Calculated properties

a-InGaZnO4, In atom (bonded to 5 O; 3.88 Å from the defect) at an O vacancy (charge +2; the missing O was bonded to 2 Ga and 1 Zn; nearest metals Zn at 1.8 Å, Ga at 2.2 Å, Ga at 2.3 Å, Zn at 2.9 Å and Zn at 3.4 Å) | HSE06 on r2SCAN geometries (remark: such values missed their lab check, which had only other elements; a learned potential made the glass) | ¹¹⁵In nuclear quadrupole coupling constant (C_Q): -161 MHz